According to PBEsol, Sr2N2Cl (#15) (keeping the Ba2N2Cl lattice) has a DOS within ~0.2 eV of EF of 0.474 states/eV per atom. According to r2SCAN+D3(BJ)+SOC, Zr2HfSc3P6 (#12) has a DOS within ~0.4 eV of EF of 0.348 states/eV per atom. According to HSE06, yttrium oxybromide (#129) (keeping the LaOBr lattice) has a computed Eg^dir of 4.889 eV. At the r²SCAN level, ZnHf2La (#123) shows a ρ_calc of 10.29 g/cm^3, an average nearest-neighbor distance of 2.968 angstrom, a lattice parameter a of 3.295 angstrom, a unit-cell edge length c of 8.343 angstrom and a Hf-site bond length averaged over the 13 nearest neighbours of 3.203 angstrom. At the PBEsol level, KBaI3 (Cmcm) shows a mean clamped-ion dielectric constant of 3.462 and a long-wavelength refractive index n∞ averaged over polarisation directions of 1.861. At the r²SCAN level, InZr3 (#223) shows a DOS within ~0.2 eV of EF of 1.072 states/eV per atom, a Hill-averaged shear modulus GH of 53.77 GPa, a Hill Young's modulus EH of 137.1 GPa, an elastic tensor component C11 of 192.6 GPa, an elastic tensor component C12 of 55.69 GPa and an elastic tensor component C44 of 45.73 GPa. According to HISS, Ta5Mo (P-1) has a cell volume per atom of 17.7 Å³/atom. According to HSE06, Cd4S3O (#215) has a mh* (harmonic average over directions) of 0.374 m₀. According to PET-OMat-S (machine-learned potential), Ni3AgN (Pm-3m) (+3% biaxial strain in the (001) plane) has a strain energy per atom of 16.88 meV per atom and a ⟨σ∥⟩ (tension positive) of 7.668 GPa. At the r²SCAN level, Rb2CaMgF6 (Fm-3m) shows a lattice parameter a of 8.481 angstrom, a ρ_calc of 3.804 g/cm^3 and an average nearest-neighbor distance of 2.225 angstrom. At the TM level, AuSrAs (#194) shows a cell volume per atom of 24.1 Å³/atom. At the r²SCAN level, MoTi3C2N2 (#65) shows an electrical resistivity at 300 K of 33.1 μΩ cm. At the LDA level, CuRh2W (#69) shows a DOS within ~0.4 eV of EF of 0.504 states/eV per atom. At the r2SCAN+SOC level, AgZr2 (#71) (remark: doubtful: it includes the strain energy of another functional's geometry) shows a ΔEf of -0.11 eV atom⁻¹. At the PBEsol level, Hf2Lu2O5Se2 (#139) shows a cell volume per atom of 16.5 Å³/atom. According to HSE06, Ba2CaSb2 (P-3m1) (on the lattice of Ba2SrSb2) has a computed E_gap of 0.70 eV. According to LDA, PtCoSi4 (#123) (at 3 GPa) has a cell volume per atom of 13.7 Å³/atom. According to PET-OMat-S (machine-learned potential), Al2In4P3As3 (#156) (at 4 GPa) (remark: without LO-TO splitting) has a highest Γ-point phonon frequency of 452 cm^-1. According to PBEsol, HgGa4Sb4Te (R3m) (+1% uniaxial strain along [11-20]) has a strain energy per atom of 0.601 meV per atom and a uniaxial stress (tension positive) of 0.660 GPa. At the DD-r2SCANH level, Pt4Ti4SiGe3 (#215) shows a computed E_gap of 1.38 eV. At the LDA level, Sr2CdI6 (P-31m) shows a static dielectric constant of 7.2. At the PET-OMAD-S (machine-learned potential) level, SnRh2Y (#139) shows a ΔEf of -0.80 eV atom⁻¹. At the GW (G0W0 from r2SCAN) level, Cd2K2OSe2 (#12) (biaxially strained by -1.5% in the (010) plane) shows a computed E_gap of 2.67 eV. At the PBEsol level, InY2RbS4 (#187) (biaxially strained by +1% in the (11-20) plane) (remark: without LO-TO splitting) shows a highest Γ-point phonon frequency of 303 cm^-1.